First-principles data

According to HSE06-D3(BJ)//r²SCAN+rVV10, the reaction O-Hf(C5H5)(NMe2)2* + H2O → O-Hf(C5H5)(NMe2)(OH)* + HNMe2 (co-reactant's ligand exchange; following O-H* + HfCp(NMe2)3 → O-Hf(C5H5)(NMe2)2* + HNMe2; the grafted Hf is bonded to two O and one OH of the surface) on hydroxylated monoclinic HfO2(001), with 7.6 bridging OH per nm² (1.06 nm² cell) (remark: r2SCAN+rVV10 missed its lab check on barriers; a higher saddle may lie on the way; the barrier may be largely the molecule's release from another site) has an activation barrier (from the adsorbed state) of 0.86 eV, a transition-state energy (relative to the separated reactants) of 0.00 eV, a reverse barrier (from the adsorbed products) of 1.20 eV and an overall barrier (largest rise from any state to a later one, desorption included) of 0.86 eV.
At the r2SCAN level, interstitial O in amorphous In-Ga-Zn oxide (In:Ga:Zn = 1:2:1) (charge -2, as an oxide ion, with O bonded to Ga at 1.84 Å, Zn at 1.97 Å, In at 2.07 Å) (remark: a learned potential made the glass) shows a highest harmonic wavenumber of the defect's atoms, with the host held of 698 cm-1 and a Bader charge of that O of -1.30 e.
According to CCSD(T)//ωB97X-D3(BJ), dissociative electron capture by gaseous IrO2F to give IrO2 + F⁻ (remark: not checked against measurements; some of this molecule's thresholds have a large triples correction) has a thermochemical threshold energy at 0 K of 0.73 eV.
According to r2SCAN, a free-standing wire, 1.68 nm across and running along [100], of Cu [Fm-3m] (periodic cell of 69 atoms, current parallel to the wire, at 300 K) (remark: not checked against measurements; the k-mesh may miscount a channel) has a ballistic conductance of 26.8 G₀, a ballistic conductance per cross-sectional area of 0.940 ×10¹⁵ S/m², a ratio to the bulk's ballistic conductance per area of 0.850 and a ratio to the bulk's conductivity (at the same constant relaxation time) of 0.678.
According to LAK on r²SCAN geometries, an O atom (bonded to 2 In and 2 Zn; 3.83 Å from the defect) at interstitial H (charge -1; as a hydroxyl; nearest metals Zn at 2.7 Å, In at 2.8 Å, Ga at 2.8 Å, In at 3.0 Å and Zn at 3.1 Å) in reduced-density amorphous InGaZnO4 (ρ = 5.24 g cm⁻³) (remark: such values missed their lab check; a learned potential made the glass; metals trap two of the electrons, and in HSE06 such forms are almost never as stable as charge +1; includes a lasting rearrangement of the glass) has a quadrupole coupling C_Q of ¹⁷O of -2.12 MHz.
According to RPBE on r²SCAN+rVV10 geometries, single Cu atom on freestanding 1H-WS2 monolayer with two adjacent S vacancies in the top S layer (remark: not checked against measurements) has a barrier to pass through the sheet from where it lands (from above) of 4.50 eV and a barrier to pass through the sheet from where it lands (from below) of 3.33 eV.
According to r²SCAN with HSE06 band edges, an Al_i center in hafnon (HfSiO4) (remark: a lower state may be missing; the guest may have taken a host atom's site; the carriers may be the host's own; a charge may not be stable) has a zero phonon line (hole capture at charge -3) of 6.12 eV, a relaxation energy (hole capture at charge -3) of 1.49 eV, a mean phonon energy (hole capture at charge -3) of 53 meV, a lower bound on the Huang Rhys factor (hole capture at charge -3) of 28.3, a classical barrier to nonradiative capture (hole capture at charge -3) of 3.57 eV and an emission width at 300 K (hole capture at charge -3) of 0.75 eV.
At the transition-state theory with Eckart tunneling on CCSD(T)//ωB97X-D3(BJ) level, the gas-phase conversion of Al(CH3)3 to Al(CH3)2I via protonolysis by HI with release of CH4 (remark: the same calculation in ωB97M-V missed its lab check on rates; its basis overbinds saddles with such heavy atoms, so the barrier is probably too low) shows a log10 of the rate constant in cm³ molecule⁻¹ s⁻¹ (100 °C, high-pressure limit) of -14.4, a log10 of the rate constant in cm³ molecule⁻¹ s⁻¹ (200 °C, high-pressure limit) of -14.1, a log10 of the rate constant in cm³ molecule⁻¹ s⁻¹ (300 °C, high-pressure limit) of -13.8 and a log10 of the rate constant in cm³ molecule⁻¹ s⁻¹ (400 °C, high-pressure limit) of -13.6.
According to r2SCAN, a single H substituting for one O in amorphous Ga–Zn oxide of composition Ga:Zn = 1:2 (remark: a learned potential made the glass; not checked against measurements; leaves out levels buried in the valence band; some of its traps are shallow in r2SCAN, and may ionise in a larger cell) has a standard deviation over sites of the filled Kohn-Sham defect level (charge -1) of 0.34 eV.
According to r²SCAN on HSE06 geometries, the (O_As–Vac_Ga) defect complex in zinc-blende GaAs (charge 0, spin 1, about Cs symmetry, nucleus: As with 4 Ga at 2.45 to 2.47 Å, 4.09 Å from the atom with the most spin, mean of 2 alike) (remark: the isotropic part lacks core polarization; in a test radical the isotropic part was over 25% off the all-electron value) has an isotropic ⁷⁵As hyperfine coupling a of 9.07 MHz and an axial ⁷⁵As hyperfine coupling b (A∥ = a + 2b) of 7.65 MHz.
At the ωB97M-V/SMD//B3LYP-D4 level, the breaking of the Si-O bond by H2O attack on Si(OSiH3)(CH3)2-OSiH3 (a molecular model of low-k organosilicate) in aqueous media (3 additional explicit water molecules, pure water, associative mechanism) (remark: this method missed its lab check; in ωB97M-V/SMD it lies below a neighboring minimum, so is no barrier from that side) shows a Gibbs energy of the second transition state relative to the separated reactants (H transfer, 25 °C) of 115.0 kJ/mol and a Gibbs energy of the third transition state relative to the separated reactants (Si-O breaks and 2 H transfers, 25 °C) of 126.9 kJ/mol.
At the LAK on r²SCAN geometries level, an O atom (bonded to 3 In; 3.80 Å from the defect) at interstitial H (charge +1; as a hydroxyl; nearest metals In at 2.5 Å, In at 2.6 Å, In at 2.8 Å, In at 2.9 Å and In at 2.9 Å) in amorphous InGaZnO_x (In/Ga/Zn molar ratio 10/1/1) (remark: such values missed their lab check; a learned potential made the glass; the structure isn't a minimum in HSE06; includes a lasting rearrangement of the glass) shows a quadrupole coupling C_Q of ¹⁷O of -3.75 MHz.
At the PBEsol ΔSCF on HSE06 geometries level, a Si atom (bonded to 1 O at 1.64 Å and 3 Si at 2.36 to 2.40 Å; 2.3 Å into the Si from the interface) in a stack of SiO2 on Si(001) (model 2) (remark: atoms' shifts narrowly missed their lab check; one small model of the interface; the frozen core made Si's shifts 12% too large in test molecules) shows a core-level Si 2p binding-energy shift (relative to the mean line inside the Si) of 0.78 eV, an initial-state part of the Si 2p shift (relative to the mean line inside the Si) of 0.50 eV and a final-state (screening) part of the Si 2p shift (relative to the mean line inside the Si) of 0.28 eV.
At the r²SCAN+rVV10 level, a loss peak (mostly the antisymmetric N-H stretch of weakly hydrogen-bonded NH2 bonded to Si; the lower in wavenumber of 2 such) in the infrared difference spectrum (after less before, reacting groups only, field normal to the surface, 20 cm-1 line width) of the step N-H* + HfCl4 → N-HfCl3* + HCl on α-cristobalite SiO2(101) with 4.9 NH2 per nm² (1.6 nm² cell) (remark: not checked against measurements; one of several forms of this termination; the product may have lower forms) shows an infrared intensity lost (per cell, as that of one line of the same height) of 7.7 km/mol.
According to rev-vdW-DF2, diffusion of S toward the bulk at the Ni/Si-terminated NiSi(111) surface (axes b < a < c, 1.3 S atoms/nm², from its most stable site on the surface to that up to 2.15 Å deep) (remark: not checked against measurements; the saddle leads to a state with a displaced host atom) has an overall barrier (without zero-point energy) of 4.24 eV.
At the r²SCAN+rVV10 level, non-polar orthorhombic (Pbcn) HfO2 with Ce on 12.5% of the cation sites, with the dopants filling adjacent cation planes in turn, normal to the polar phase's a axis (supercell of Hf28Ce4O64, σ_ij = 0 for all components) (remark: not checked against measurements) shows an energy relative to the polar Pca21 phase of 73.8 meV per formula unit.
According to r²SCAN+rVV10, the reaction BH* → B* + H* (decomposition of an adsorbed fragment; the group's H moves to a surface Ge atom that is bonded to its site) bridging neighbouring atoms of two dimers in one row (Ge and Ge) on otherwise clean Ge(001)-2×1 (2.56 nm² cell) (remark: other bonds change too; the surface rearranged as it relaxed) has a length of the new H-Ge bond in the product of 1.54 Å.
At the r²SCAN+rVV10 level, an isolated slab with 8 metal-atom layers built from bulk ferroelectric Pca21 ZrO2 in the (010) orientation (polar direction c, at the film's own equilibrium in-plane lattice, areas of the bulk-truncated cell, no surface passivation) (remark: not checked against measurements) shows a lower principal in-plane strain from the bulk's lattice (positive if tensile) of -0.52 %, a higher principal in-plane strain from the bulk's lattice (positive if tensile) of 0.81 % and an energy gained by relaxing the in-plane lattice of 2.4 meV per cation.
At the rev-vdW-DF2 level, Br_Si in IrSi(011) (Si termination, depth 1.5 Å) (lattice constants ordered b < a < c) (remark: metastable, as the impurity lies over 1 eV lower away from the site) shows a height of Br above the clean surface's top atoms of -1.41 Å, a displacement of Br from the lattice site of 0.30 Å, a distance from Br to the nearest Ir of 2.53 Å, a distance from Br to the nearest Si of 2.82 Å, a Bader charge of Br of -0.12 e and a largest displacement of a host atom of 0.44 Å.
At the ωB97X-D3(BJ) level, gaseous GaMe2(SiMe3)⁻ (doublet, anion of: dimethyl(trimethylsilyl)gallium) shows a Hirshfeld charge on the Ga atom of 0.00 e, a Hirshfeld charge on each methyl ligand of -0.33 e, a Hirshfeld charge on the trimethylsilyl ligand of -0.35 e, a Hirshfeld spin population on the Ga atom of 0.68, a Hirshfeld spin population on each methyl ligand of 0.08 and a Hirshfeld spin population on the trimethylsilyl ligand of 0.17.
At the a collision-limit estimate on ωB97M-V//PBE0-D3(BJ) level, the gas-phase reaction GaCl3(SMe2) → GaCl3 + Me2S (remark: not checked against measurements) shows a log10 of an upper bound on the high-pressure rate constant in s⁻¹ (200 °C) of 5.9, a log10 of an upper bound on the high-pressure rate constant in s⁻¹ (300 °C) of 8.0 and a log10 of an upper bound on the high-pressure rate constant in s⁻¹ (400 °C) of 9.4.
According to PBE0-D3(BJ)//ωB97X-D3(BJ), the gas-phase dissociative electron attachment e⁻ + WF5(OtBu) → WF5 + OtBu⁻ (remark: not checked against measurements) has a thermochemical threshold energy at 0 K of 2.36 eV.
At the B2GP-PLYP-D3(BJ)//ωB97X-D3(BJ) level, the gas-phase dissociative electron attachment e⁻ + Nb(NtBu)Cl → NbCl + NtBu⁻ (remark: not checked against measurements) shows a thermochemical threshold energy at 0 K of 5.58 eV.
According to HSE06 (partly with r²SCAN force constants) + T-matrix and Boltzmann transport, Sb on As's site in cubic BAs [F-43m] (neutral, 1e20 defects/cm³) (remark: the same calculation in r2SCAN missed its lab check) has a mean phonon-defect scattering rate from the mass change alone (1.5 THz) of 0.096 ns⁻¹, a mean phonon-defect scattering rate from the mass change alone (2 THz) of 0.35 ns⁻¹, a mean phonon-defect scattering rate from the mass change alone (3 THz) of 3.2 ns⁻¹, a mean phonon-defect scattering rate from the mass change alone (4 THz) of 29 ns⁻¹, a mean phonon-defect scattering rate from the mass change alone (6 THz) of 28 ns⁻¹ and a mean phonon-defect scattering rate from the mass change alone (8 THz) of 27 ns⁻¹.